DFT results

With r²SCAN on HSE06 geometries, we obtain for a H<sub>i</sub>-C<sub>i</sub> pair in diamond (C) (spin-1/2 center with charge 0, near-Cs symmetry) a net spin on all the C atoms of 1.00 electrons and a net spin on all the H atoms of 0.00 electrons.
With r²SCAN, we obtain for Sc-substituted wurtzite GaN (41.7% cation-site substitution) ((0001) film, +1% biaxial strain, one Ga<sub>28</sub>Sc<sub>20</sub>N<sub>48</sub> SQS) (remark: the same calculation in r2SCAN+rVV10 missed its lab check) an optical permittivity perpendicular to c of 5.85 and an optical permittivity along c of 6.03.
With r²SCAN+rVV10, we obtain for Sr-doped polar orthorhombic HfO<sub>2</sub> (Pca2₁) with Sr on 9.38% of cation sites and charge-compensating vacancies on 4.69% of O sites (fully relaxed (zero stress), one Hf<sub>29</sub>Sr<sub>3</sub>O<sub>61</sub> SQS realization, single ferroelectric domain, Voigt axes 1 ∥ long lattice vector and 3 ∥ P counted from fluorite) (remark: the polar phase is strongly distorted) a clamped-ion elastic constant C33 of 435 GPa.
Calculations on C-for-Si substitution at the B20 CoSi(001)//O-terminated α-quartz SiO<sub>2</sub>(0001) coincidence interface (one solute atom per 1.54 nm², with SiO<sub>2</sub> strained 2.9% and 1.8% to fit a 8:7 surface-cell match at 0° rotation) with RPBE (remark: not checked against measurements; an idealized interface, with no sites tried inside the SiO2; the partner has distorted; the host has moments that may be an artifact; the interface was relaxed in a higher electronic state; the solute relaxes over 1 Å off that site) yield a segregation energy from a substitutional site in bulk CoSi (negative if bound) (most stable site) of -1.60 eV.
Calculations on the reaction Mo(PhEt)2(g) + 8 N2H4(g) → Mo(s) + 16 HCN(g) + 18 H2(g) (PhEt: ethylbenzene) with CCSD(T) with measured sublimation enthalpies yield a reaction enthalpy at 298 K of 11.57 eV.
With rev-vdW-DF2, we obtain for RuO_ads on ruthenium (10-15) (remark: this method missed its lab check) a formation energy (against Ru(s), H2O(g) and H2(g)) of -0.33 eV.
With r²SCAN+rVV10, we obtain for the reaction N-H* + Hf(NEtMe)4 → N-Hf(NEtMe)3* + HNEtMe (first ligand exchange) on α-cristobalite SiO2(101) with 4.9 NH2 per nm² (1.63 nm² cell) (remark: the surface is metastable, as it has a lower form) a zero-point correction to the activation barrier (from the adsorbed state) of -0.09 eV, a zero-point correction to the transition-state energy (relative to the separated reactants) of -0.08 eV, a zero-point correction to the adsorption energy before reaction of 0.01 eV and a zero-point correction to the reaction energy (from the separated reactants to the separated products) of 0.02 eV.
Calculations on CO<sub>2</sub> on Si-terminated RhSi(011) (MnP prototype, axes b < a < c) with RPBE//rev-vdW-DF2 (remark: the same calculation in rev-vdW-DF2 missed its lab check) yield an adsorption energy (negative if bound) of -0.08 eV and a formation energy (against H2O(g), CH4(g) and H2(g)) of 1.94 eV.
Calculations on the gas-phase ion-pair formation e⁻ + Ir(Me-amd)(CO) → Ir(Me-amd)⁻ (rearranged) + CO⁺ + e⁻ (Me-amd: N,N'-dimethylacetamidinato) with B2GP-PLYP-D3(BJ)//ωB97X-D3(BJ) (remark: not checked against measurements; includes a large, rough spin-orbit shift; spin-contaminated) yield a thermochemical threshold energy at 0 K of 16.80 eV.
Calculations on yttrium on a zirconium site at an I2-type (0001) stacking fault in Zr (P6<sub>3</sub>/mmc) with PBEsol on r²SCAN geometries (remark: not checked against measurements) yield a segregation energy (on the site nearest the fault plane, negative if bound) of 0.064 eV and a segregation energy (on the lowest site near the fault, negative if bound) of 0.034 eV.
With transition-state theory on HSE06-D3(BJ)//r²SCAN+rVV10, we obtain for the reaction As (adatom) + Si (top layer) → As (top layer) + Si (adatom) (an adatom's exchange into the top layer) on clean Si(001)-2x1 with its in-plane lattice constant changed by −1.5% (2.29 nm² surface cell) (remark: not checked against measurements) a log10 of the rate constant of crossing the barrier in s⁻¹ (400 °C) of 5.4, a log10 of the rate constant of crossing the barrier in s⁻¹ (600 °C) of 7.2, a log10 of the rate constant of crossing the barrier in s⁻¹ (800 °C) of 8.3 and a log10 of the rate constant of crossing the barrier in s⁻¹ (1000 °C) of 9.1.
With r²SCAN+rVV10, we obtain for the etch step (*O)(*Si)(*SiCl)SiCl + Cl2(g) → (*O)(*Si)SiCl2 + *SiCl2 (Cl2 breaking the Si-Si dimer bond; O inserted in one of its back bonds) on Si(100)-(2×1):Cl with one Cl per dimer atom (1.18 nm² surface cell) (remark: so low a frequency is only rough) a lower bound on the transition state's imaginary frequency of 90 cm-1.
With r²SCAN on HSE06 geometries, we obtain for a vacancy of Ti in rutile TiO2 (P42/mnm) (charge -1, spin 1/2, about C1 symmetry, nucleus: O with 1 O at 1.30 Å and 1 Ti at 2.24 Å, part of the defect and with the most spin) (remark: this charge is never the stable one; the state is in doubt) a quadrupole coupling eQVzz/h of ¹⁷O of 15.3 MHz and a net spin on the atom (in its Voronoi cell) of 0.537 electrons.
Calculations on a slab model of the monoclinic HfO<sub>2</sub> (010) surface (P21/c, free-standing, 6 cation layers) (2 F in place of one O, substitution density 2 per 26 Å² on each surface) with HSE06 on r²SCAN+rVV10 geometries (remark: not checked against measurements) yield a surface energy (mean of both faces, relative to the crystal and free HF and H2O at 0 K) of -1.06 J/m2, an energy relative to the bulk monoclinic (P21/c) phase and free HF and H2O at 0 K of -291.1 meV per cation, an energy change from the bare film (per O replaced by 2 F, taking up HF and giving off H2O, negative if favorable) of -2.050 eV, a magnitude of the difference between its faces' vacuum levels of 0.00 eV and a change in ionisation energy from the bare film (from the bulk band edge, mean of both faces) of 0.91 eV.
With r²SCAN+rVV10 with HSE06 band edges, we obtain for Y on Zn's site in ZnTe (F-43m) (in the growth that favours it most, with chemical potentials relative to the elements of -2.62 eV for Y and 0 eV for Zn) (remark: not checked against measurements) a formation energy with Fermi level at valence band top (charge +1) of 0.56 eV, a formation energy with Fermi level at valence band top (charge -1) of 4.67 eV, a formation energy with Fermi level at valence band top (charge -2) of 7.36 eV, a formation energy with Fermi level at valence band top (charge -3) of 9.92 eV and a formation energy with Fermi level in mid gap of 1.72 eV.
Calculations on a PtS<sub>2</sub>/α-In<sub>2</sub>Se<sub>3</sub> heterostructure (monolayer on polar monolayer) (2×2 on √3×√3 cells, rotated by 30°, the polar layer strained to fit, as the polar layer's dipole switches from away from PtS2 to toward it) with r²SCAN+rVV10 (remark: not checked against measurements) yield a change in energy of 0.61 meV/Å², a change in the electrostatic potential step (vacuum above minus below) of 2.617 V and a change in the mean electrostatic potential at PtS2's atoms relative to the polar layer's of 1.284 V.
With rev-vdW-DF2, we obtain for CH<sub>4</sub>_ads on tungsten (110) (remark: this method missed its lab check) an adsorption energy (negative if bound) of -0.12 eV.
With r²SCAN, we obtain for polar orthorhombic (Pca21) HfO2 with Al on 6.25% of the cation sites and compensating vacancies on 1.56% of the O sites ((001) film at -2% biaxial strain, one quasi-random Hf30Al2O63 cell, single domain, axis 1 the long one and 3 along the polarization as counted from fluorite) (remark: not checked against measurements) an elastic constant C11 of 403 GPa, an elastic constant C22 of 418 GPa, an elastic constant C33 of 439 GPa, an elastic constant C23 of 154 GPa, an elastic constant C13 of 116 GPa and an elastic constant C12 of 183 GPa.
With scalar-relativistic MP2, we obtain for a neutral Al atom interacting with a neutral Pd atom in vacuum (pair energy minus the sum of the isolated-atom energies, lowest state found) (remark: not checked against measurements) an interaction energy (0.2 Å apart) of 10788.6 eV, an interaction energy (0.25 Å apart) of 6615.2 eV, an interaction energy (0.3 Å apart) of 4348.7 eV, an interaction energy (0.35 Å apart) of 3029.6 eV, an interaction energy (0.4 Å apart) of 2163.4 eV and an interaction energy (0.45 Å apart) of 1551.3 eV.
Calculations on a Ga atom (bonded to 4 O; 3.66 Å from the defect) at interstitial H (charge +1; as a hydroxyl; nearest metals Ga at 2.4 Å, Zn at 2.8 Å, In at 2.8 Å, In at 3.4 Å and In at 3.5 Å) in amorphous mixed oxide of indium, gallium and zinc in the atomic proportions 2:3:1 with r²SCAN (remark: not checked against measurements; a learned potential made the glass; without the cell's charged background, about 0.2 eV higher per unit of positive charge; with the core hole its sign may differ) yield an initial-state Ga 1s binding-energy shift (relative to its element's mean in the defect-free film) of -0.19 eV and an initial-state Ga 1s binding-energy shift (relative to the same atom without the defect) of 0.09 eV.
With optB88-vdW//rev-vdW-DF2, we obtain for SiH<sub>2</sub>Cl* -> SiHCl* + H* on PtSi(011) with Si termination, in the b < a < c setting (remark: the same calculation in rev-vdW-DF2 missed its lab check) an activation barrier from the adsorbed reactant of 0.58 eV.
With LAK on r²SCAN geometries, we obtain for a Zn atom (bonded to 4 O; 3.87 Å from the defect) at interstitial H (charge -1; as a hydroxyl; nearest metals Ga at 2.4 Å, Zn at 2.4 Å, Zn at 2.7 Å, Zn at 3.1 Å and Zn at 3.2 Å) in non-crystalline Ga-Zn oxide of metal composition Ga:Zn = 1:1 (remark: such values missed their lab check; a learned potential made the glass; metals trap two of the electrons, and in HSE06 such forms are almost never as stable as charge +1; includes a lasting rearrangement of the glass; the sign means little, as η is near 1) a quadrupole coupling C_Q of ⁶⁷Zn of 11.3 MHz.
Calculations on Cu on Pb's site in Pb2ZrTiO6 (R3m) (on the 3a site with 9 O neighbours at a mean 2.77 Å) with r²SCAN (remark: the spin is unsure; a lower state may be missing) yield a unpaired electrons (charge -3) of 0.0.
Calculations on an O atom (bonded to 1 Ga and 2 Zn; 2.91 Å from the defect) at interstitial H (charge -1; as H on metal; nearest metals Zn at 1.6 Å, Zn at 1.6 Å, Zn at 2.6 Å, Zn at 2.8 Å and Zn at 3.5 Å) in non-crystalline Ga-Zn oxide of metal composition Ga:Zn = 1:2 with HSE06 on r²SCAN geometries (remark: such values missed their lab check; a learned potential made the glass; usually not the lowest form at this charge; includes a lasting rearrangement of the glass) yield a quadrupole coupling C_Q of ¹⁷O of 3.22 MHz.
With transition-state theory on optB88-vdW//r²SCAN+rVV10, we obtain for the reaction Ru(EtCp)2 → C14H17Ru* + H* (by C-H scission, on the surface's metal atoms; Ru(EtCp)2 = bis(ethylcyclopentadienyl)ruthenium) at a full inhibitor layer of acetylacetone (enol) (bound by Hacac → C5H7O2* + ½ H2; 3.4 per nm²), less one molecule per cell, on bare TiN(100) (1.78 nm² cell, gas at 10 Pa) (remark: not checked against measurements; its electronic state is in doubt; with estimated vibrations) a Arrhenius activation energy of the reaction from the adsorbed state (250 °C) of 1.81 eV, a log10 of the rate constant of the reaction from the adsorbed state in s⁻¹ (250 °C) of -4.0 and a log10 of the reaction probability per collision (250 °C) of -15.7.
With CCSD(T)//ωB97X-D3(BJ), we obtain for the MgI⁻ + NH<sub>2</sub> channel of dissociative attachment to MgI(NH<sub>2</sub>) in the gas phase (remark: not checked against measurements) a thermochemical threshold energy at 0 K of 1.79 eV.
With HSE06 ΔSCF on r²SCAN+rVV10 geometries, we obtain for an S atom (in CH3O3S; bonded to 3 O and C) of the adsorbed product of the step OH* + MeSO3H → O3SMe* + H2O on hydroxylated bixbyite In<sub>2</sub>O<sub>3</sub>(111) substrate with 3.4 × 10¹⁴ bridging OH groups/cm² (coverage = 0.56/nm2) (remark: its lab check passed, but had no case like this; the product may have lower forms) a core-level S 2p3/2 binding energy (from the vacuum level of the adsorbate-free surface, calibrated to one measured line) of 173.50 eV.
Calculations on the aqueous cleavage of the Si-O bond of Si(OH)2-O in the ring Si(OH)2O(Si(OH)2O)2 (a cluster model of strained SiO2) by OH⁻ (microsolvated by 3 extra waters, 1 mol/L etchant, associative route) with r²SCAN-D4/SMD//B3LYP-D4 (remark: this method missed its lab check) yield a Gibbs energy barrier at 25 °C (largest rise from the reactants or any minimum reached first) of 51.5 kJ/mol and a log10 of the Eyring rate per bond in s⁻¹ (25 °C, 1 mol/L of etchant) of 3.8.
With HSE06 on r²SCAN geometries, we obtain for a Ga atom (neighbours O at 1.82, 1.85, 1.86 and 1.93 Å; nearest metal Zn at 2.88 Å; 4.16 Å from the defect) at an O vacancy (charge +1; the missing O was bonded to 2 In and 1 Ga; nearest metals Ga at 1.9 Å, In at 2.1 Å, In at 3.0 Å, Ga at 3.7 Å and Ga at 3.7 Å) in amorphous InGaZnO4 (remark: a learned potential made the glass; it may ionize in a larger cell; this form is never the stable one in HSE06) a net s spin on the atom (in its PAW sphere) of 0.008 electrons, a net p spin on the atom (in its PAW sphere) of 0.006 electrons and a net d spin on the atom (in its PAW sphere) of 0.001 electrons.
Calculations on an extra Sb atom in amorphous InGaZnO4 (Fermi level at mid-gap) with HSE06 on r²SCAN geometries (remark: not checked against measurements; a learned potential made the glass; the cell was lower at charge +3 and +4, which isn't counted) yield a most stable charge state of 5 e.
With PBEsol, we obtain for a single Cu adatom on In-substituted Ta(110) (In in 1/4 of the top layer) (remark: the same calculation in r2SCAN+rVV10 missed its lab check on metal adatoms; the added element's arrangement is assumed) an adsorption energy from the free atom (negative if bound) of -3.832 eV.
Calculations on one Ne atom in non-crystalline Si<sub>3</sub>N<sub>4</sub> (at the bottleneck of one simulation cell, within a ring of 6 Si and 6 N, centered 1.69 Å from the nearest atom of the unperturbed glass, shortest contact Ne···N 2.15 Å) with r²SCAN on r²SCAN+rVV10 geometries (remark: not checked against measurements; a learned potential made the glass; bonds of the glass change; the top is approximate, as no saddle converged) yield a barrier to permeation (highest point of the easiest path through the glass, relative to the free gas) of 4.57 eV and a barrier to diffusion (highest point of the easiest path through the glass, relative to the lowest site) of 4.29 eV.